Computed values

Calculations on a (100) film of HfTaSi (about 11 Å thick (on the ordered crystal's own axes), with Nb for the outermost Ta) with r2SCAN yield a work function Φ of 4.08 eV.
Calculations on a (11-20) film of SrIrNiZn (about 8 Å thick, with cobalt in place of the outermost iridium) with vdW-DF2 yield a work function Φ of 3.23 eV.